First-principles data

crystal & case & theory & remark & energy barrier relative to the adsorbed reactants [eV] & E_TS relative to the separated reactants [eV] & reverse barrier from the adsorbed products [eV] & overall energy barrier including desorption (largest rise from any state to a subsequent one) [eV] \\
\hline
OH-terminated α-cristobalite SiO₂(101) with 4.9 OH nm⁻² as single silanols & reaction O-SnMe(NMe2)2* + NH3 → O-SnMe(NH2)(NMe2)* + HNMe2 (co-reactant's ligand exchange; following O-H* + SnMe(NMe2)3 → O-SnMe(NMe2)2* + HNMe2; the grafted Sn is bonded to one O of the surface), 1.63 nm² cell & HSE06-D3(BJ)//r2SCAN+rVV10 with a ωB97M-V cluster correction & r2SCAN+rVV10 missed its lab check on barriers; a barrierless path may exist & 0.54 & -0.10 & 0.78 & 0.89 \\